{"formula": "W(110)/amorphous Al2O3/W(110) with an excess of 6.2 O atoms nm⁻²", "case": "W atom (bonded to 2 O at 2.02 to 2.10 Å and 7 W at 2.67 to 3.20 Å; bonded to the added O; in the electrode's outer plane) at interstitial O (1.3 Å outside the electrode's outer plane) in a stack", "xc": "LAK ΔSCF on r2SCAN geometries", "remark": "atoms' shifts narrowly missed their lab check; one small model of the interface; the stack has a lower, rebuilt form", "W 4f core-level shift relative to the same atom in the defect-free structure [eV]": 0.60}
{"formula": "orthorhombic Hf0.5Zr0.5O2 between W(001) electrodes with 6.0 more O per nm²", "case": "W atom (bonded to 1 O at 2.29 Å and 11 W at 2.72 to 3.32 Å; 2.9 Å from the defect's centre; 1.4 Å into the electrode from the electrode's outer plane that the polarization points towards) at a W vacancy (in the electrode's outer plane that the polarization points towards) in a stack", "xc": "PBEsol ΔSCF on r2SCAN geometries", "remark": "atoms' shifts narrowly missed their lab check; one small model of the interface; the stack has a lower, rebuilt form; includes a wider rearrangement of the stack; atoms move off their sites", "W 4f core-level shift relative to the same atom in the defect-free structure [eV]": 0.35, "initial-state part of the defect-induced W 4f BE shift (same atom, with vs. without the defect) [eV]": 0.48, "core-hole screening contribution to the W 4f shift with respect to the same atom in the absence of the defect [eV]": -0.13}